| Formula | Space group | Case | Method | Remark | Theoretical lowest direct band-gap energy E_dir [eV] |
|---|---|---|---|---|---|
| trigonal GaAl2As3(11-20) surface | P3m1, #156 | 4.0 Å film | r²SCAN | - | 2.322 |
| monoclinic TiS2 | C2/m, #12 | nanosheet, 4 layers | r²SCAN+D3(BJ) | doubtful: the gap is so narrow that the bands may be crossed or inverted | 0.599 |
| trigonal CaZnO2 | P3121, #152 | - | EV93 | - | 2.879 |
| monoclinic ScInAl2N4 | C2/m, #12 | - | HSE | - | 3.289 |